First-principles data

r2SCAN run on MgF2 (P42/mnm), rutile-type structure, in shear on (001) along [010], other stresses relaxed (remark: this method missed its lab check) finished: theoretical strength as a fraction of the shear modulus (τth/μ) = 0.291